CdC2Se2 [Pc]
functional: PBEsol
mean atomic volume: 16.9 A^3/atom

MgZnO2 [Imma]
functional: MACE-MPA-0 (machine-learned potential)
mean atomic volume: 9.9 A^3/atom